Calculated properties

We ran ωB97M-V//r²SCAN+rVV10 on the reaction Mg(C5H5)2(g) + H* → MgC5H5* + C5H6(g) (exchange with a surface group; the molecule's C atom bonds to the surface group's H atom, and the rest of the molecule stays on the surface) at a surface Ga atom on Al0.25Ga0.75N(0001) with adsorbed H (θ_H = 0.75 ML, cell area 1.04 nm²) (remark: not checked against measurements; a higher saddle may lie on the way; a lower path may exist; crowded by its periodic images; one random arrangement of the alloy; other bonds change too) and found that its Ea (relative to the path's starting point) is 1.35 eV, its relative energy of the transition state (zero = separated reactants) is 0.12 eV and its backward barrier from the adsorbed products is 0.41 eV. We ran HSE06-D3(BJ)//r²SCAN+rVV10 on the reaction SiHCl3(g) + H* → SiHCl2* + HCl(g) (exchange with a surface group; the two bonds swap partners) at a surface Si atom on hydrogen-terminated Si(111) surface (A_cell = 1.15 nm²) (remark: not checked against measurements) and found that its ΔE‡ relative to the adsorbed reactants is 2.14 eV, its transition state energy ETS referenced to the non-interacting reactants is 1.76 eV, its backward activation energy from the adsorbed product complex is 1.66 eV and its overall ΔE‡ including the desorption step (greatest rise from any state to any that follows it) is 2.14 eV.